DFT results

- ordered TiGe0.5Si1.5 in C2, no. 5: vdW-DF-cx mean density of states in a window of roughly ±0.2 eV centred on EF 0.369 states/eV per atom
- NbO in Pm-3m, (110) surface, 7.9 Å film: DFT-PBE mean density of states in a window of roughly ±0.2 eV centred on EF 0.662 states/eV per atom